DFT results

crystal  space group  case  method  calculated band gap [eV]
BaMgIn3  I-4m2  +0.5% biaxial strain in the (001) plane  LDA (VWN)  0.00
Sr2ThLi2S5  C2/m  -  HSE06 hybrid DFT  2.46
Ba2InO3Br  P4/nmm  -  r2SCAN meta-GGA  2.53
BaAlGaB2O7  R3  -  DD-RSH-CAM  8.89